Calculated properties

When WAg₂S₄ (space group I-42m, tetragonal) (under uniaxial strain of +2% in the [100] direction) is calculated with DFT-PBEsol, the calculated band gap E_g is 1.2 eV.
When ScAgS₂ (space group P-4m2, tetragonal) is calculated with DFT-PBEsol, the elastic stiffness c13 is 59.07 GPa, the elastic stiffness c33 is 64.57 GPa, the elastic stiffness c44 is 9.78 GPa, the Voigt-Reuss-Hill Poisson ratio ν_VRH is 0.434, the v_L (polycrystal) is 4.443 km s⁻¹ and the polycrystalline transverse sound velocity is 1.516 km s⁻¹.
We ran DFT-r2SCAN on Bi₄Rh₄SeS₃ (space group R3, rhombohedral) and found that its cell volume per atom is 20 Å^3/atom.
When SnLaCd (space group P6₃/mmc, hexagonal) is calculated with OFR2, the cell volume per atom is 27 Å^3/atom.
When SnCu₂AgAu₂ (space group P-4m2, tetragonal) is calculated with DFT-PBEsol, the lowest Γ-point phonon frequency excluding acoustic modes (imaginary reported as negative) is 55.51 cm-1.
When Ni₆TiHf (space group P-6m2, hexagonal) is calculated with PBEsol+DMFT, the largest screened d-shell local moment in the paramagnetic phase is 0.056 μ_B, the maximum short-time (τ = 0) d-shell moment is 1.611 μ_B and the mass enhancement factor is 1.315.
When Ga₅NiSc (space group P4/mmm, tetragonal) is calculated with DFT-HSE06, the cell volume per atom is 16 Å^3/atom.
When Al₆AsSb₅ (space group P3m1, trigonal) is calculated with DFT-HSE06, the calculated band gap E_g is 1.1 eV.